{"compound": "BaCuSn2", "space_group": "Cmcm, orthorhombic", "system": "structure optimized with r2SCAN, axes chosen so that b > a > c", "method": "LAK + Boltzmann transport with a constant mean free path", "remark": "the same calculation in r2SCAN missed its lab check; so anisotropic that a polycrystal's value can lie far from the mean", "ordinary low-field Hall coefficient R_H for B ∥ a at 295 K (negative for electrons) [×10⁻¹⁰ m³/C]": 3.34, "low-field ordinary Hall constant at 295 K for a field applied along the b direction (positive if hole-like) [×10⁻¹⁰ m³/C]": 0.468, "295 K low-field ordinary Hall coefficient (B along c, electrons negative, holes positive) [×10⁻¹⁰ m³/C]": -2.59, "ordinary Hall coefficient R_0 in the weak-field limit at 295 K, averaged over directions (negative for electron-like carriers) [×10⁻¹⁰ m³/C]": 0.406}
{"compound": "BaPtGe3", "space_group": "I4mm", "system": "r2SCAN structure", "method": "HSE06 + Boltzmann transport with a constant mean free path", "remark": "the same calculation in r2SCAN missed its lab check; a component's sign depends on the scattering that is assumed", "ordinary low-field Hall coefficient R_H for B ∥ a at 295 K (negative for electrons) [×10⁻¹⁰ m³/C]": -0.077, "295 K low-field ordinary Hall coefficient (B along c, electrons negative, holes positive) [×10⁻¹⁰ m³/C]": 4.35, "ordinary Hall coefficient R_0 in the weak-field limit at 295 K, averaged over directions (negative for electron-like carriers) [×10⁻¹⁰ m³/C]": 1.40}
{"compound": "ThSi2-type BaGe2", "space_group": "I41/amd", "system": "r2SCAN structure", "method": "LAK + Boltzmann transport with a constant mean free path", "remark": "the same calculation in r2SCAN missed its lab check", "ordinary low-field Hall coefficient R_H for B ∥ a at 295 K (negative for electrons) [×10⁻¹⁰ m³/C]": 2.55, "295 K low-field ordinary Hall coefficient (B along c, electrons negative, holes positive) [×10⁻¹⁰ m³/C]": 6.23, "ordinary Hall coefficient R_0 in the weak-field limit at 295 K, averaged over directions (negative for electron-like carriers) [×10⁻¹⁰ m³/C]": 3.78}
{"compound": "costibite CoSbS", "system": "r²SCAN geometry, a < b < c setting", "method": "PBEsol + Boltzmann transport with a constant relaxation time", "remark": "the same calculation in r2SCAN missed its lab check on Hall coefficients for a constant mean free path; it has a gap, or nearly one, in some functional, so may be no metal; a component's sign depends on the scattering that is assumed", "ordinary low-field Hall coefficient R_H for B ∥ a at 295 K (negative for electrons) [×10⁻¹⁰ m³/C]": -19.0, "low-field ordinary Hall constant at 295 K for a field applied along the b direction (positive if hole-like) [×10⁻¹⁰ m³/C]": 21.6, "295 K low-field ordinary Hall coefficient (B along c, electrons negative, holes positive) [×10⁻¹⁰ m³/C]": -10.1, "ordinary Hall coefficient R_0 in the weak-field limit at 295 K, averaged over directions (negative for electron-like carriers) [×10⁻¹⁰ m³/C]": -2.50}
{"compound": "Rb3Cu8Se6", "space_group": "C2/m", "system": "r2SCAN structure, axes b < c < a", "method": "HSE06 + Boltzmann transport with a constant relaxation time", "remark": "the same calculation in r2SCAN missed its lab check on Hall coefficients for a constant mean free path; so anisotropic that a polycrystal's value can lie far from the mean; numerically unsure, as it hardly conducts in one direction", "ordinary Hall coefficient R_0 in the weak-field limit at 295 K, averaged over directions (negative for electron-like carriers) [×10⁻¹⁰ m³/C]": 0.535}
{"compound": "LiLaBi2", "space_group": "P4/nmm, tetragonal", "system": "relaxed using the r2SCAN functional", "method": "r2SCAN + spin-orbit coupling + Boltzmann transport with a constant mean free path", "remark": "the same calculation in r2SCAN missed its lab check; without dispersion, so weakly bound layers or chains may lie too far apart; so anisotropic that a polycrystal's value can lie far from the mean", "ordinary low-field Hall coefficient R_H for B ∥ a at 295 K (negative for electrons) [×10⁻¹⁰ m³/C]": -114, "295 K low-field ordinary Hall coefficient (B along c, electrons negative, holes positive) [×10⁻¹⁰ m³/C]": -8.47, "ordinary Hall coefficient R_0 in the weak-field limit at 295 K, averaged over directions (negative for electron-like carriers) [×10⁻¹⁰ m³/C]": -78.6}
{"compound": "antiperovskite Sc3AlC", "space_group": "Pm-3m", "system": "r2SCAN structure", "method": "LAK + Boltzmann transport with a constant relaxation time", "remark": "the same calculation in r2SCAN missed its lab check on Hall coefficients for a constant mean free path", "295 K ordinary Hall coeff. (low field, − for electrons, + for holes) [×10⁻¹⁰ m³/C]": -119}
{"compound": "SrCu2Sb2", "space_group": "P4/nmm, tetragonal", "system": "relaxed using the r2SCAN functional", "method": "r2SCAN + Boltzmann transport with a constant mean free path", "remark": "this method missed its lab check; so anisotropic that a polycrystal's value can lie far from the mean", "ordinary low-field Hall coefficient R_H for B ∥ a at 295 K (negative for electrons) [×10⁻¹⁰ m³/C]": 7.02, "295 K low-field ordinary Hall coefficient (B along c, electrons negative, holes positive) [×10⁻¹⁰ m³/C]": 2.57, "ordinary Hall coefficient R_0 in the weak-field limit at 295 K, averaged over directions (negative for electron-like carriers) [×10⁻¹⁰ m³/C]": 5.54}
{"compound": "ZrOs", "space_group": "Pm-3m", "method": "PBEsol + Boltzmann transport with electron-phonon scattering", "remark": "the same calculation in r2SCAN missed its lab check on Hall coefficients for a constant mean free path", "295 K ordinary Hall coeff. (low field, − for electrons, + for holes) [×10⁻¹⁰ m³/C]": 9.87, "phonon-limited μ_H(295 K) [cm² V⁻¹ s⁻¹]": 250}
{"compound": "PdAsSe", "space_group": "P213, cubic", "system": "relaxed using the r2SCAN functional", "method": "HSE06 + Boltzmann transport with a constant relaxation time", "remark": "the same calculation in r2SCAN missed its lab check on Hall coefficients for a constant mean free path; the mean Hall coefficient's sign depends on the scattering that is assumed", "295 K ordinary Hall coeff. (low field, − for electrons, + for holes) [×10⁻¹⁰ m³/C]": -2.98}
{"compound": "Y4RuCd", "space_group": "F-43m", "system": "r2SCAN structure", "method": "r2SCAN + Boltzmann transport with a constant mean free path", "remark": "this method missed its lab check; the bands' parts of the mean Hall coefficient nearly cancel, so unequal scattering could change even its sign", "295 K ordinary Hall coeff. (low field, − for electrons, + for holes) [×10⁻¹⁰ m³/C]": 1.46}
{"compound": "YZn3", "space_group": "Pnma, orthorhombic", "system": "at the r2SCAN equilibrium geometry, lattice constants ordered b < a < c", "method": "r2SCAN + spin-orbit coupling + Boltzmann transport with a constant mean free path", "remark": "the same calculation in r2SCAN missed its lab check", "ordinary low-field Hall coefficient R_H for B ∥ a at 295 K (negative for electrons) [×10⁻¹⁰ m³/C]": 2.19, "low-field ordinary Hall constant at 295 K for a field applied along the b direction (positive if hole-like) [×10⁻¹⁰ m³/C]": 1.81, "295 K low-field ordinary Hall coefficient (B along c, electrons negative, holes positive) [×10⁻¹⁰ m³/C]": 5.89, "ordinary Hall coefficient R_0 in the weak-field limit at 295 K, averaged over directions (negative for electron-like carriers) [×10⁻¹⁰ m³/C]": 3.30}
{"compound": "YNiGa4", "space_group": "Cmcm", "system": "r2SCAN structure, axes a < c < b", "method": "r2SCAN + spin-orbit coupling + Boltzmann transport with a constant relaxation time", "remark": "the same calculation in r2SCAN missed its lab check on Hall coefficients for a constant mean free path", "ordinary low-field Hall coefficient R_H for B ∥ a at 295 K (negative for electrons) [×10⁻¹⁰ m³/C]": 1.46, "low-field ordinary Hall constant at 295 K for a field applied along the b direction (positive if hole-like) [×10⁻¹⁰ m³/C]": 2.11, "295 K low-field ordinary Hall coefficient (B along c, electrons negative, holes positive) [×10⁻¹⁰ m³/C]": 2.28, "ordinary Hall coefficient R_0 in the weak-field limit at 295 K, averaged over directions (negative for electron-like carriers) [×10⁻¹⁰ m³/C]": 1.95}
{"compound": "La3MgBi5", "space_group": "P63/mcm, hexagonal", "system": "relaxed using the r2SCAN functional", "method": "LAK + Boltzmann transport with a constant relaxation time", "remark": "the same calculation in r2SCAN missed its lab check on Hall coefficients for a constant mean free path; without dispersion, so weakly bound layers or chains may lie too far apart; a component's sign depends on the scattering that is assumed", "ordinary low-field Hall coefficient R_H for B ∥ a at 295 K (negative for electrons) [×10⁻¹⁰ m³/C]": 1.54, "295 K low-field ordinary Hall coefficient (B along c, electrons negative, holes positive) [×10⁻¹⁰ m³/C]": 28.5, "ordinary Hall coefficient R_0 in the weak-field limit at 295 K, averaged over directions (negative for electron-like carriers) [×10⁻¹⁰ m³/C]": 10.5}
{"compound": "MgAl2", "space_group": "I41/amd, tetragonal", "system": "relaxed using the r2SCAN functional", "method": "PBEsol + Boltzmann transport with a constant relaxation time", "remark": "the same calculation in r2SCAN missed its lab check on Hall coefficients for a constant mean free path", "ordinary low-field Hall coefficient R_H for B ∥ a at 295 K (negative for electrons) [×10⁻¹⁰ m³/C]": 0.033, "295 K low-field ordinary Hall coefficient (B along c, electrons negative, holes positive) [×10⁻¹⁰ m³/C]": -0.143, "ordinary Hall coefficient R_0 in the weak-field limit at 295 K, averaged over directions (negative for electron-like carriers) [×10⁻¹⁰ m³/C]": -0.026}
{"compound": "orthorhombic PdSn", "system": "at the r2SCAN equilibrium geometry, lattice constants ordered b < a < c", "method": "r2SCAN + spin-orbit coupling + Boltzmann transport with a constant relaxation time", "remark": "the same calculation in r2SCAN missed its lab check on Hall coefficients for a constant mean free path; a component's sign depends on the scattering that is assumed", "ordinary low-field Hall coefficient R_H for B ∥ a at 295 K (negative for electrons) [×10⁻¹⁰ m³/C]": 0.011, "low-field ordinary Hall constant at 295 K for a field applied along the b direction (positive if hole-like) [×10⁻¹⁰ m³/C]": -3.80, "295 K low-field ordinary Hall coefficient (B along c, electrons negative, holes positive) [×10⁻¹⁰ m³/C]": 0.193, "ordinary Hall coefficient R_0 in the weak-field limit at 295 K, averaged over directions (negative for electron-like carriers) [×10⁻¹⁰ m³/C]": -1.20}
{"compound": "HfCuSi2", "space_group": "P4/nmm", "system": "r2SCAN structure", "method": "r2SCAN + spin-orbit coupling + Boltzmann transport with a constant relaxation time", "remark": "the same calculation in r2SCAN missed its lab check on Hall coefficients for a constant mean free path", "ordinary low-field Hall coefficient R_H for B ∥ a at 295 K (negative for electrons) [×10⁻¹⁰ m³/C]": 4.61, "295 K low-field ordinary Hall coefficient (B along c, electrons negative, holes positive) [×10⁻¹⁰ m³/C]": 0.245, "ordinary Hall coefficient R_0 in the weak-field limit at 295 K, averaged over directions (negative for electron-like carriers) [×10⁻¹⁰ m³/C]": 3.15}
{"compound": "Re3As7", "space_group": "Im-3m, cubic", "system": "relaxed using the r2SCAN functional", "method": "PBEsol + Boltzmann transport with a constant relaxation time", "remark": "the same calculation in r2SCAN missed its lab check on Hall coefficients for a constant mean free path; the mean Hall coefficient's sign depends on the scattering that is assumed", "295 K ordinary Hall coeff. (low field, − for electrons, + for holes) [×10⁻¹⁰ m³/C]": -10.0}
{"compound": "LaNi2Sn2", "space_group": "I4/mmm, tetragonal", "system": "relaxed using the r2SCAN functional", "method": "PBEsol + Boltzmann transport with a constant mean free path", "remark": "the same calculation in r2SCAN missed its lab check", "ordinary low-field Hall coefficient R_H for B ∥ a at 295 K (negative for electrons) [×10⁻¹⁰ m³/C]": 2.35, "295 K low-field ordinary Hall coefficient (B along c, electrons negative, holes positive) [×10⁻¹⁰ m³/C]": -0.019, "ordinary Hall coefficient R_0 in the weak-field limit at 295 K, averaged over directions (negative for electron-like carriers) [×10⁻¹⁰ m³/C]": 1.56}
{"compound": "CaBe2Ge2-type SrPd2Sb2", "system": "relaxed using the r2SCAN functional", "method": "HSE06 + Boltzmann transport with a constant relaxation time", "remark": "the same calculation in r2SCAN missed its lab check on Hall coefficients for a constant mean free path; so anisotropic that a polycrystal's value can lie far from the mean", "ordinary low-field Hall coefficient R_H for B ∥ a at 295 K (negative for electrons) [×10⁻¹⁰ m³/C]": 1.15, "295 K low-field ordinary Hall coefficient (B along c, electrons negative, holes positive) [×10⁻¹⁰ m³/C]": -1.82, "ordinary Hall coefficient R_0 in the weak-field limit at 295 K, averaged over directions (negative for electron-like carriers) [×10⁻¹⁰ m³/C]": 0.163}
{"compound": "SrPdIn", "space_group": "Pnma, orthorhombic", "system": "at the r2SCAN equilibrium geometry, lattice constants ordered b < a < c", "method": "LAK + Boltzmann transport with a constant relaxation time", "remark": "the same calculation in r2SCAN missed its lab check on Hall coefficients for a constant mean free path; so anisotropic that a polycrystal's value can lie far from the mean", "ordinary low-field Hall coefficient R_H for B ∥ a at 295 K (negative for electrons) [×10⁻¹⁰ m³/C]": 2.76, "low-field ordinary Hall constant at 295 K for a field applied along the b direction (positive if hole-like) [×10⁻¹⁰ m³/C]": -1.33, "295 K low-field ordinary Hall coefficient (B along c, electrons negative, holes positive) [×10⁻¹⁰ m³/C]": 2.38, "ordinary Hall coefficient R_0 in the weak-field limit at 295 K, averaged over directions (negative for electron-like carriers) [×10⁻¹⁰ m³/C]": 1.27}
{"compound": "ZrBi", "space_group": "Cmcm, orthorhombic", "system": "r²SCAN geometry, a < b < c setting", "method": "LAK + Boltzmann transport with a constant relaxation time", "remark": "the same calculation in r2SCAN missed its lab check on Hall coefficients for a constant mean free path", "ordinary low-field Hall coefficient R_H for B ∥ a at 295 K (negative for electrons) [×10⁻¹⁰ m³/C]": -4.79, "low-field ordinary Hall constant at 295 K for a field applied along the b direction (positive if hole-like) [×10⁻¹⁰ m³/C]": 6.27, "295 K low-field ordinary Hall coefficient (B along c, electrons negative, holes positive) [×10⁻¹⁰ m³/C]": 0.723, "ordinary Hall coefficient R_0 in the weak-field limit at 295 K, averaged over directions (negative for electron-like carriers) [×10⁻¹⁰ m³/C]": 0.737}
{"compound": "Zr5Sb3S", "space_group": "P63/mcm, hexagonal", "system": "relaxed using the r2SCAN functional", "method": "r2SCAN + spin-orbit coupling + Boltzmann transport with a constant mean free path", "remark": "the same calculation in r2SCAN missed its lab check; a component's sign depends on the scattering that is assumed; so anisotropic that a polycrystal's value can lie far from the mean", "ordinary low-field Hall coefficient R_H for B ∥ a at 295 K (negative for electrons) [×10⁻¹⁰ m³/C]": 4.02, "295 K low-field ordinary Hall coefficient (B along c, electrons negative, holes positive) [×10⁻¹⁰ m³/C]": 14.9, "ordinary Hall coefficient R_0 in the weak-field limit at 295 K, averaged over directions (negative for electron-like carriers) [×10⁻¹⁰ m³/C]": 7.66}
{"compound": "aurostibite (AuSb2)", "system": "relaxed using the r2SCAN functional", "method": "r2SCAN + Boltzmann transport with a constant relaxation time", "remark": "this method missed its lab check on Hall coefficients for a constant mean free path", "295 K ordinary Hall coeff. (low field, − for electrons, + for holes) [×10⁻¹⁰ m³/C]": -2.72}
{"compound": "LiMgPdSn", "space_group": "F-43m, cubic", "method": "PBEsol + Boltzmann transport with electron-phonon scattering", "remark": "the same calculation in r2SCAN missed its lab check on Hall coefficients for a constant mean free path", "295 K ordinary Hall coeff. (low field, − for electrons, + for holes) [×10⁻¹⁰ m³/C]": 2.03, "phonon-limited μ_H(295 K) [cm² V⁻¹ s⁻¹]": 26}
{"compound": "Rb2LaNb2O7", "space_group": "Cmcm", "system": "r2SCAN structure, axes c < b < a", "method": "r2SCAN + Boltzmann transport with a constant relaxation time", "remark": "this method missed its lab check on Hall coefficients for a constant mean free path; the mean Hall coefficient's sign depends on the scattering that is assumed; may not be converged; so anisotropic that a polycrystal's value can lie far from the mean; numerically unsure, as it hardly conducts in one direction", "ordinary low-field Hall coefficient R_H for B ∥ a at 295 K (negative for electrons) [×10⁻¹⁰ m³/C]": -11.3, "low-field ordinary Hall constant at 295 K for a field applied along the b direction (positive if hole-like) [×10⁻¹⁰ m³/C]": 13.9, "295 K low-field ordinary Hall coefficient (B along c, electrons negative, holes positive) [×10⁻¹⁰ m³/C]": 8.00, "ordinary Hall coefficient R_0 in the weak-field limit at 295 K, averaged over directions (negative for electron-like carriers) [×10⁻¹⁰ m³/C]": 3.52}
{"compound": "WPt2", "space_group": "Immm", "system": "r2SCAN structure, axes a < b < c", "method": "PBEsol + Boltzmann transport with a constant relaxation time", "remark": "the same calculation in r2SCAN missed its lab check on Hall coefficients for a constant mean free path; so anisotropic that a polycrystal's value can lie far from the mean", "ordinary low-field Hall coefficient R_H for B ∥ a at 295 K (negative for electrons) [×10⁻¹⁰ m³/C]": 4.88, "low-field ordinary Hall constant at 295 K for a field applied along the b direction (positive if hole-like) [×10⁻¹⁰ m³/C]": 0.965, "295 K low-field ordinary Hall coefficient (B along c, electrons negative, holes positive) [×10⁻¹⁰ m³/C]": 1.82, "ordinary Hall coefficient R_0 in the weak-field limit at 295 K, averaged over directions (negative for electron-like carriers) [×10⁻¹⁰ m³/C]": 2.56}
{"compound": "CsHg2", "space_group": "Imma, orthorhombic", "system": "r²SCAN geometry, a < b < c setting", "method": "r2SCAN + Boltzmann transport with a constant mean free path", "remark": "this method missed its lab check; a component's sign depends on the scattering that is assumed; the bands' parts of the mean Hall coefficient nearly cancel, so unequal scattering could change even its sign", "ordinary low-field Hall coefficient R_H for B ∥ a at 295 K (negative for electrons) [×10⁻¹⁰ m³/C]": -3.90, "low-field ordinary Hall constant at 295 K for a field applied along the b direction (positive if hole-like) [×10⁻¹⁰ m³/C]": -2.81, "295 K low-field ordinary Hall coefficient (B along c, electrons negative, holes positive) [×10⁻¹⁰ m³/C]": 3.20, "ordinary Hall coefficient R_0 in the weak-field limit at 295 K, averaged over directions (negative for electron-like carriers) [×10⁻¹⁰ m³/C]": -1.17}
{"compound": "gamma-Nb4N3", "system": "relaxed using the r2SCAN functional", "method": "r2SCAN + spin-orbit coupling + Boltzmann transport with a constant relaxation time", "remark": "the same calculation in r2SCAN missed its lab check on Hall coefficients for a constant mean free path; a component's sign depends on the scattering that is assumed", "ordinary low-field Hall coefficient R_H for B ∥ a at 295 K (negative for electrons) [×10⁻¹⁰ m³/C]": 0.404, "295 K low-field ordinary Hall coefficient (B along c, electrons negative, holes positive) [×10⁻¹⁰ m³/C]": -0.666, "ordinary Hall coefficient R_0 in the weak-field limit at 295 K, averaged over directions (negative for electron-like carriers) [×10⁻¹⁰ m³/C]": 0.048}
{"compound": "ZrTi2H4", "space_group": "Fd-3m, cubic", "system": "relaxed using the r2SCAN functional", "method": "PBEsol + Boltzmann transport with a constant relaxation time", "remark": "the same calculation in r2SCAN missed its lab check on Hall coefficients for a constant mean free path; its Fermi surface is small, so slight doping could change this greatly", "295 K ordinary Hall coeff. (low field, − for electrons, + for holes) [×10⁻¹⁰ m³/C]": -19.2}
{"compound": "C11b TaNi2", "system": "relaxed using the r2SCAN functional", "method": "LAK + Boltzmann transport with a constant mean free path", "remark": "the same calculation in r2SCAN missed its lab check; the lattice has imaginary phonons at 295 K in one or more functionals", "ordinary low-field Hall coefficient R_H for B ∥ a at 295 K (negative for electrons) [×10⁻¹⁰ m³/C]": 0.863, "295 K low-field ordinary Hall coefficient (B along c, electrons negative, holes positive) [×10⁻¹⁰ m³/C]": 1.30, "ordinary Hall coefficient R_0 in the weak-field limit at 295 K, averaged over directions (negative for electron-like carriers) [×10⁻¹⁰ m³/C]": 1.01}
{"compound": "PbNbS2", "space_group": "P63/mmc, hexagonal", "system": "relaxed using the r2SCAN functional", "method": "r2SCAN + Boltzmann transport with a constant mean free path", "remark": "this method missed its lab check; so anisotropic that a polycrystal's value can lie far from the mean", "ordinary low-field Hall coefficient R_H for B ∥ a at 295 K (negative for electrons) [×10⁻¹⁰ m³/C]": 11.2, "295 K low-field ordinary Hall coefficient (B along c, electrons negative, holes positive) [×10⁻¹⁰ m³/C]": 7.40, "ordinary Hall coefficient R_0 in the weak-field limit at 295 K, averaged over directions (negative for electron-like carriers) [×10⁻¹⁰ m³/C]": 9.92}